Simulation summary

According to PET-OMAD-S (machine-learned potential), a Ca_Mg center in SrMg₂AuGa [I4mm] (sublattice concentration 1/10) has a substitutional energy of 0.09 eV.

At the PET-OMAD-S (machine-learned potential) level, TaRu2 [I41/amd] shows a ΔHf of -0.25 eV/atom.

At the r2SCAN+rVV10 level, Ti₃Ir₂NiInAl₂ [Amm2] shows a volume of 15.2 Å3/atom.

According to r2SCAN+SOC, an In_Ge center in TaNb₂Ge₂ [P4/mbm] (sublattice concentration 1/12) has a near-Fermi-level density of states (DOS, window half-width ≈ 0.4 eV) of 0.485 states/eV per atom.